Calculated properties

## trigonal V2CS2 (P-3m1), neutral vacant C site (Va(C)), 35-atom supercell
r2SCAN meta-GGA results
density of states within about 0.4 eV of the Fermi energy: 0.456 states/eV per atom

## Sn2Si7C (R3m), (11-20) surface, 5.8 Å film
r2SCAN meta-GGA results
surface formation energy: 1.23 J/m^2

## tetragonal MnPt7Ge2Bi2 (I4/mmm), neutral N at an interstitial site (N(i)), 24-atom supercell
BEEF-vdW results
density of states within about 0.4 eV of the Fermi energy: 0.472 states/eV per atom
spin polarization ratio near the Fermi energy: 11.39 %
net magnetic moment of the simulation cell (spin only): 8.129 μ_B
largest atomic spin magnetic moment: 3.848 μ_B

## Zr3CuAl3Ge2 (P-62m), Ga substituting for Ge, 1 in 6
r²SCAN+D3(BJ)-ATM results
density of states within about 0.4 eV of the Fermi energy: 0.336 states/eV per atom

## monoclinic ordered Cd0.8Zn0.2S0.6Se0.4(010) surface (Cm), film thickness 4.1 Å
DFT (PBEsol) results
calculated energy band gap: 2.11 eV

## monoclinic ZrSn3S5BrTe2 (Cm), near configuration
HSE06 hybrid DFT results
density of states within about 0.4 eV of the Fermi energy: 0.211 states/eV per atom

## tetragonal ScPd2Cu(100) surface (I4/mmm), film thickness 6.0 Å
BEEF-vdW results
calculated energy band gap: 0.00 eV

## LaRuGe (P4/nmm), neutral H interstitial, 24-atom cell
DFT-LDA results
density of states within about 0.4 eV of the Fermi energy: 0.666 states/eV per atom

## Ta4W (I4/m)
DFT-LDA results
density of states within about 0.2 eV of the Fermi energy: 1.077 states/eV per atom

## monoclinic Rb2AgCl7(100) surface (C2/m), film thickness 10.0 Å
r2SCAN meta-GGA results
surface formation energy: 0.18 J/m^2

## hexagonal ScAl2(10-10) surface (P63/mmc), film thickness 13.8 Å
DFT-LDA results
remark: doubtful: it includes the strain energy of another functional's geometry
surface formation energy: 1.53 J/m^2

## tetragonal BeS (P42/mnm)
DFT (PBEsol) results
strong optical absorption onset E_onset at 10 μm⁻¹: 5.250 eV
reflectance at 589 nm: 18.09 %
refractive index at 589 nm: 2.480
extinction coefficient at 589 nm: 0.000
refractive index at 193 nm: 3.757
extinction coefficient at 193 nm: 1.984

## orthorhombic CsAuTe (Pmma)
DFT (PBEsol) results
formation energy from the elements: -0.66 eV atom⁻¹

## orthorhombic ordered In0.25Ga0.75N (Pmm2), neutral vacant N site (VN) (next to 2 Ga and 2 In), 32-atom supercell
r2SCAN meta-GGA results
average outward breathing displacement of the defect's nearest neighbours: -0.063 Å
greatest distance moved by any host atom: 0.240 Å

## trigonal Sr3Al2SnO9 (P-3m1), neutral vacant Al site (VAl), 45-atom supercell
HLE17 results
density of states within about 0.4 eV of the Fermi energy: 0.714 states/eV per atom

## cubic RhCo3 (Pm-3m), Nb incorporated on the Rh sublattice (NbRh), site fraction 1/8
r2SCAN meta-GGA results
density of states within about 0.4 eV of the Fermi energy: 0.842 states/eV per atom
spin polarization ratio near the Fermi energy: -56.17 %
net magnetic moment of the simulation cell (spin only): 52.02 μ_B
largest atomic spin magnetic moment: 2.076 μ_B